Simulation summary

PBE+D3(BJ) predicts that a 2D slab of monoclinic Mo₃S₄Se₂ (space group Cm) (1 layer) has a formation energy from the elements of -0.8 eV/atom. MACE-MPA-0 (machine-learned potential) predicts that 1T-PtSe₂ (space group P-3m1) (remark: doubtful: it includes the strain energy of another functional's geometry) has a formation energy from the elements of -0.3 eV/atom. PET-OMAD-S (machine-learned potential) gives monoclinic PbSnSeS (space group C2) a formation energy from the elements of -0.5 eV/atom. DFT (PBEsol) predicts that a 2D slab of HfSnN₂Cl₂ has a formation energy from the elements of -1.1 eV/atom.